Calculated properties

| Crystal | Space group | Case | Method | Result |
|---|---|---|---|---|
| CdHgTe2 | P3m1 | S substituting for Te (site 4 of 6), 1 in 24 | SevenNet-0 (machine-learned potential) | substitutional energy 0.28 eV |
| FePd7 | I4/mmm | neutral Fe-on-Pd antisite (next to 4 Fe and 8 Pd), 32-atom cell | HSE06 | density of states within about 0.4 eV of the Fermi energy 0.427 states/eV per atom; spin polarization near the Fermi level -47.22 %; net spin magnetization integrated over the cell 26.9 Bohr magnetons; largest local magnetic moment (spin contribution) 3.807 Bohr magnetons |
| Al11 Ru1 Y1 | P-1 | neutral N interstitial, 26-atom simulation cell | PBEsol | density of states within about 0.4 eV of the Fermi energy 0.379 states/eV per atom |
| Ba1 Ir1 Zr1 | P4/nmm | (1 0 0) facet, film thickness 9.3 Å | PBEsol | density of states within about 0.2 eV of the Fermi energy 1.185 states/eV per atom |
| CSi7 | C2/m | (100) surface, 7.5 Å film | r2SCAN | average distance from each atom to its closest neighbor 2.056 Å; geometric slab thickness excluding atomic radii 6.014 Å; minimum nearest-neighbour distance 1.829 Å |
| Ga5 U3 | Cmmm | Ge substituting for Ga (site 2 of 3), 10% Ge substitution | BEEF-vdW | density of states within about 0.4 eV of the Fermi energy 1.408 states/eV per atom; spin polarization near the Fermi level 39.35 %; net spin magnetization integrated over the cell 14.57 Bohr magnetons; largest local magnetic moment (spin contribution) 2.406 Bohr magnetons |
| Al4 As5 In4 P3 | Cm | neutral P-on-As antisite defect (site 2 of 5), 32-atom simulation cell | r2SCAN | average outward displacement of the defect's nearest neighbors -0.060 Å; max. displacement of host atoms 0.063 Å |
| Zn3V2O8 | Cmce | Ir substituting for Zn (site 2 of 2), 1 in 6 | LDA | net spin magnetization integrated over the cell 1 Bohr magnetons; largest local magnetic moment (spin contribution) 0.300 Bohr magnetons |